Sr₃Mg₂Au₃In [Amm2] by r²SCAN → absorption of a small sphere in water (400 to 700 nm) 32 μm²/μm³, absorption of a small sphere in water (700 to 1350 nm) 6.0 μm²/μm³
CeRuAsO [P4/nmm] by r²SCAN → absorption of a small sphere in water (400 to 700 nm) 17 μm²/μm³, absorption of a small sphere in water (700 to 1350 nm) 5.2 μm²/μm³
TiVMoCo [F4̄3m] by r²SCAN → absorption of a small sphere in water (400 to 700 nm) 7.5 μm²/μm³, absorption of a small sphere in water (700 to 1350 nm) 2.7 μm²/μm³
TiNbC [R3̄m] by r²SCAN → absorption of a small sphere in water (400 to 700 nm) 15 μm²/μm³, absorption of a small sphere in water (700 to 1350 nm) 5.5 μm²/μm³
Laves phase KBi₂ by r2SCAN+rVV10 → absorption of a small sphere in water (400 to 700 nm) 48 μm²/μm³, absorption of a small sphere in water (700 to 1350 nm) 1.2 μm²/μm³
Sc₂Pt₂Zn [Immm] by r²SCAN → absorption of a small sphere in water (400 to 700 nm) 19 μm²/μm³, absorption of a small sphere in water (700 to 1350 nm) 5.8 μm²/μm³
Sr₂Pd₁₂Si₇ [P6̄] by r²SCAN → absorption of a small sphere in water (400 to 700 nm) 21 μm²/μm³, absorption of a small sphere in water (700 to 1350 nm) 5.1 μm²/μm³
CaSc₂Pd₉ [R3̄m] by r²SCAN → absorption of a small sphere in water (400 to 700 nm) 16 μm²/μm³, absorption of a small sphere in water (700 to 1350 nm) 4.4 μm²/μm³
Ca₅MgCu₄ [C2/m] by r²SCAN → absorption of a small sphere in water (400 to 700 nm) 51 μm²/μm³, absorption of a small sphere in water (700 to 1350 nm) 4.3 μm²/μm³
CaYIn₄O₈ [R3m] by r²SCAN → absorption of a small sphere in water (400 to 700 nm) 5.3 μm²/μm³, absorption of a small sphere in water (700 to 1350 nm) 12 μm²/μm³
Mg₂Rh₂Ge₃ [C2/m] by r²SCAN → absorption of a small sphere in water (400 to 700 nm) 16 μm²/μm³, absorption of a small sphere in water (700 to 1350 nm) 7.4 μm²/μm³
Cu₄AuZn₃ [Pmma] by r²SCAN → absorption of a small sphere in water (400 to 700 nm) 25 μm²/μm³, absorption of a small sphere in water (700 to 1350 nm) 1.3 μm²/μm³
Y5SbSe5 [C2/m] by r2SCAN+rVV10 → absorption of a small sphere in water (400 to 700 nm) 6.3 μm²/μm³, absorption of a small sphere in water (700 to 1350 nm) 23 μm²/μm³
CaPd₂Au₃ [P6/mmm] by r²SCAN → absorption of a small sphere in water (400 to 700 nm) 20 μm²/μm³, absorption of a small sphere in water (700 to 1350 nm) 6.4 μm²/μm³
Ta₄GeB [P4/mcc] by r²SCAN → absorption of a small sphere in water (400 to 700 nm) 11 μm²/μm³, absorption of a small sphere in water (700 to 1350 nm) 4.5 μm²/μm³
Ti₂PtN [Cmcm] by r²SCAN → absorption of a small sphere in water (400 to 700 nm) 12 μm²/μm³, absorption of a small sphere in water (700 to 1350 nm) 4.0 μm²/μm³
HfZrP₂ [P3̄m1] by r²SCAN → absorption of a small sphere in water (400 to 700 nm) 18 μm²/μm³, absorption of a small sphere in water (700 to 1350 nm) 5.2 μm²/μm³
Sc₄CPSe₂ [P2/m] by r²SCAN → absorption of a small sphere in water (400 to 700 nm) 11 μm²/μm³, absorption of a small sphere in water (700 to 1350 nm) 6.8 μm²/μm³
Sc₆MnP₂ [P6̄2m] by r²SCAN → absorption of a small sphere in water (400 to 700 nm) 18 μm²/μm³, absorption of a small sphere in water (700 to 1350 nm) 5.9 μm²/μm³
Ba2Pt5Au5 [Pmmm] by r²SCAN → absorption of a small sphere in water (400 to 700 nm) 16 μm²/μm³, absorption of a small sphere in water (700 to 1350 nm) 4.2 μm²/μm³
Mg₂Ir₂Ge [P4/mbm] by r²SCAN → absorption of a small sphere in water (400 to 700 nm) 20 μm²/μm³, absorption of a small sphere in water (700 to 1350 nm) 4.8 μm²/μm³
HfTi₂As₂ [P4/mbm] by r²SCAN → absorption of a small sphere in water (400 to 700 nm) 15 μm²/μm³, absorption of a small sphere in water (700 to 1350 nm) 4.7 μm²/μm³
Hf₃Ir₅ [Cmmm] by r²SCAN → absorption of a small sphere in water (400 to 700 nm) 10 μm²/μm³, absorption of a small sphere in water (700 to 1350 nm) 4.2 μm²/μm³
La₂Rh₃ZnGe₄ [P4̄m2] by r²SCAN → absorption of a small sphere in water (400 to 700 nm) 22 μm²/μm³, absorption of a small sphere in water (700 to 1350 nm) 6.2 μm²/μm³
ZrTiCo₂ [P4/mmm] by r²SCAN → absorption of a small sphere in water (400 to 700 nm) 9.4 μm²/μm³, absorption of a small sphere in water (700 to 1350 nm) 6.5 μm²/μm³
Sc₃AlN [Cmmm] by r²SCAN → absorption of a small sphere in water (400 to 700 nm) 14 μm²/μm³, absorption of a small sphere in water (700 to 1350 nm) 5.3 μm²/μm³
ScZrAg [Cmcm] by r²SCAN → absorption of a small sphere in water (400 to 700 nm) 16 μm²/μm³, absorption of a small sphere in water (700 to 1350 nm) 4.8 μm²/μm³
ZrRhIrSn [I4̄m2] by r²SCAN → absorption of a small sphere in water (400 to 700 nm) 9.2 μm²/μm³, absorption of a small sphere in water (700 to 1350 nm) 2.9 μm²/μm³
Pr₂Pd₃Ge₅ [Ibam] by r²SCAN → absorption of a small sphere in water (400 to 700 nm) 16 μm²/μm³, absorption of a small sphere in water (700 to 1350 nm) 5.5 μm²/μm³
Pt6CuGa [P4/mmm] by r²SCAN → absorption of a small sphere in water (400 to 700 nm) 14 μm²/μm³, absorption of a small sphere in water (700 to 1350 nm) 3.9 μm²/μm³
HgSbP [P3m1] by r2SCAN+rVV10 → absorption of a small sphere in water (400 to 700 nm) 9.3 μm²/μm³, absorption of a small sphere in water (700 to 1350 nm) 5.0 μm²/μm³
MgRhB [P6₂22] by r²SCAN → absorption of a small sphere in water (400 to 700 nm) 13 μm²/μm³, absorption of a small sphere in water (700 to 1350 nm) 4.6 μm²/μm³